RbKC2O2 (space group Cmcm), +3% uniaxial strain along [010], other dimensions held / HSE / mean distance to the nearest neighbour: 1.779 Å / shortest distance from O to its first shell of neighbours: 1.300 Å / longest distance from O to its first shell of neighbours: 1.303 Å
Ni5SnS2 (space group I4/mmm, tetragonal), lattice parameters set to Ni5GeS2 values / r2SCAN+rVV10 / mean distance to the nearest neighbour: 2.253 Å / mean distance from the Sn site to its 12 nearest neighbours: 2.575 Å
ordered Al0.5Ga0.5In3N3Sb (space group Cm, monoclinic), lattice parameters set to AlGaIn6N6As2 values / r²SCAN / mean distance to the nearest neighbour: 2.108 Å / mean distance from the Sb site to its 4 nearest neighbours: 2.639 Å
Sn2ZrS4Te2 (space group P-3m1, trigonal), -2.25% uniaxial deformation along [11-20], cell otherwise fixed / r2SCAN+rVV10 / mean distance to the nearest neighbour: 2.655 Å / shortest distance from S to its first shell of neighbours: 2.581 Å / longest distance from S to its first shell of neighbours: 2.619 Å
TaRhCo2 (space group P4/mmm, tetragonal), -3% (100) biaxial strain, out-of-plane dimension fixed / r²SCAN / mean distance to the nearest neighbour: 2.534 Å / shortest distance from Co to its first shell of neighbours: 2.534 Å / longest distance from Co to its first shell of neighbours: 2.590 Å
AgInSe2 (silver indium selenide) (space group R-3m, rhombohedral), ε_[11-20] = +1%, uniaxial / r²SCAN (remark: doubtful: the cell may not be fully relaxed) / mean distance to the nearest neighbour: 2.797 Å / shortest distance from In to its first shell of neighbours: 2.773 Å / longest distance from In to its first shell of neighbours: 2.799 Å
ordered In0.75Ga0.25P (space group I-42m, tetragonal), lattice parameters set to In3GaAs4 values / r²SCAN / mean distance to the nearest neighbour: 2.534 Å / mean distance from the P site to its 4 nearest neighbours: 2.599 Å
BaSrPt2Zn3 (space group Cm, monoclinic), lattice parameters set to BaSrPt2Al3 values / r²SCAN / mean distance to the nearest neighbour: 2.800 Å / mean distance from the Zn site to its 6 nearest neighbours: 2.666 Å
HfTa4N4 (space group I4/m, tetragonal), lattice parameters set to HfZr4N4 values / r²SCAN / mean distance to the nearest neighbour: 2.210 Å / mean distance from the Ta site to its 5 nearest neighbours: 2.319 Å
Ag3PS4 (silver thiophosphate) (space group Pmn2_1, orthorhombic), under +2.25% shear between [001] and [010] / HSE / mean distance to the nearest neighbour: 2.234 Å / shortest distance from P to its first shell of neighbours: 2.038 Å / longest distance from P to its first shell of neighbours: 2.057 Å
Ti4InPbN2 (space group P-6m2), -3.6% biaxial strain in the (0001) plane, other dimensions held / r²SCAN / mean distance to the nearest neighbour: 2.286 Å / shortest distance from N to its first shell of neighbours: 2.071 Å / longest distance from N to its first shell of neighbours: 2.091 Å
La2Pt8NiPd (space group P6/mmm, hexagonal), +2% (10-10) biaxial strain, out-of-plane dimension fixed / r²SCAN / mean distance to the nearest neighbour: 2.738 Å / shortest distance from Pd to its first shell of neighbours: 2.755 Å / longest distance from Pd to its first shell of neighbours: 2.770 Å
VSe (vanadium monoselenide) (space group Cmcm, orthorhombic), +3% uniaxial deformation along [010], cell otherwise fixed / GGA-PBEsol / mean distance to the nearest neighbour: 2.584 Å / shortest distance from V to its first shell of neighbours: 2.584 Å / longest distance from V to its first shell of neighbours: 2.591 Å
BaLaP2O8 (space group P-3m1), on the lattice of BaScP2O8 / GGA-PBEsol / mean distance to the nearest neighbour: 1.683 Å / mean distance from the La site to its 6 nearest neighbours: 2.293 Å
WMo2S2Se4 (space group Cm, monoclinic), -3.6% (001) biaxial strain, out-of-plane dimension fixed / HSE06+D3 / mean distance to the nearest neighbour: 2.431 Å / shortest distance from Se to its first shell of neighbours: 2.476 Å / longest distance from Se to its first shell of neighbours: 2.509 Å
VS3 (space group Cmcm, orthorhombic) / r2SCAN+D3(BJ) (remark: not the ground state; doubtful) / mean distance to the nearest neighbour: 2.191 Å
Sr2Cu2O5 (space group Pbam), -3% uniaxial strain along [001], other dimensions held / r²SCAN / mean distance to the nearest neighbour: 2.006 Å / shortest distance from O to its first shell of neighbours: 1.838 Å / longest distance from O to its first shell of neighbours: 2.089 Å
HgMnTe2 (space group P3m1, trigonal), lattice parameters set to HgZnTe2 values / GGA-PBEsol / mean distance to the nearest neighbour: 2.688 Å / mean distance from the Mn site to its 4 nearest neighbours: 2.669 Å
Gd2B3C2 (space group Cmmm, orthorhombic), +1.5% uniaxial deformation along [001], cell otherwise fixed / GGA-PBEsol / mean distance to the nearest neighbour: 1.782 Å / shortest distance from C to its first shell of neighbours: 1.441 Å / longest distance from C to its first shell of neighbours: 1.531 Å
Rh3Au (space group Cmmm, orthorhombic), lattice parameters set to Pt3Au values / r²SCAN / mean distance to the nearest neighbour: 2.807 Å / mean distance from the Rh site to its 12 nearest neighbours: 2.818 Å
GaBP2 (space group R3m, rhombohedral), lattice parameters set to GaBAs2 values / r²SCAN / mean distance to the nearest neighbour: 2.168 Å / mean distance from the P site to its first shell of neighbours: 2.264 Å
LiVRhTl (space group F-43m, cubic), lattice parameters set to LiTaRhTl values / GGA-PBEsol / mean distance to the nearest neighbour: 2.735 Å / mean distance from the V site to its 8 nearest neighbours: 2.735 Å
CrBi4Te7 (space group C2/m), +1.6% biaxial strain in the (010) plane, other dimensions held / GGA-PBEsol / mean distance to the nearest neighbour: 2.939 Å / shortest distance from Te to its first shell of neighbours: 2.718 Å / longest distance from Te to its first shell of neighbours: 3.373 Å
Ta3B2 (space group P4/mbm), +1.5% uniaxial strain along [100], other dimensions held / r²SCAN / mean distance to the nearest neighbour: 2.248 Å / shortest distance from Ta to its first shell of neighbours: 2.454 Å / longest distance from Ta to its first shell of neighbours: 2.836 Å
Al3Sc2In2N7 (space group I4/mmm, tetragonal), +1.5% (001) biaxial strain, out-of-plane dimension fixed / r²SCAN / mean distance to the nearest neighbour: 2.054 Å / shortest distance from N to its first shell of neighbours: 1.905 Å / longest distance from N to its first shell of neighbours: 2.429 Å
NbSnS2Se2 (space group P-3m1), +1% biaxial strain in the (0001) plane, other dimensions held / r2SCAN+D3(BJ) / mean distance to the nearest neighbour: 2.592 Å / shortest distance from Se to its first shell of neighbours: 2.623 Å / longest distance from Se to its first shell of neighbours: 2.623 Å
LiCaLuF6 (space group P3), +1.6% uniaxial strain along [1-100], other dimensions held / r²SCAN / mean distance to the nearest neighbour: 2.183 Å / shortest distance from Li to its first shell of neighbours: 2.109 Å / longest distance from Li to its first shell of neighbours: 2.252 Å
C6H3I2NSe3 (space group P-1, triclinic), +3% uniaxial deformation along [010], cell otherwise fixed / r2SCAN+D3(BJ) / mean distance to the nearest neighbour: 1.485 Å / shortest distance from I to its first shell of neighbours: 2.108 Å / longest distance from I to its first shell of neighbours: 2.108 Å
Ba3Fe2GeO9 (space group P-3m1), on the lattice of Ba3Fe2SnO9 / r²SCAN / mean distance to the nearest neighbour: 2.155 Å / mean distance from the Ge site to its 6 nearest neighbours: 1.971 Å
Ta2SnTe4 (space group Imm2, orthorhombic), lattice parameters set to Ta2SnSe4 values / r²SCAN / mean distance to the nearest neighbour: 2.744 Å / mean distance from the Te site to its first shell of neighbours: 2.764 Å
H4CdO2F2 (space group C2/m, monoclinic), lattice parameters set to H4NiO2F2 values / r2SCAN+rVV10 / mean distance to the nearest neighbour: 1.218 Å / mean distance from the Cd site to its 6 nearest neighbours: 2.183 Å
Pb2SiO4 (lead orthosilicate) (space group Pmc2_1, orthorhombic), lattice parameters set to Pb2GeO4 values / r²SCAN / mean distance to the nearest neighbour: 1.824 Å / mean distance from the Si site to its 3 nearest neighbours: 1.578 Å